Calculated properties

Calculations on monoclinic Tl₂MnCl₅ (No. 8) with r²SCAN+U+rVV10 yield a mean spins with what they induce (Mn) of 4 μB.
With r²SCAN+U, we obtain for monoclinic YVF₅ (No. 15) a mean spins with what they induce (V) of 3 μB.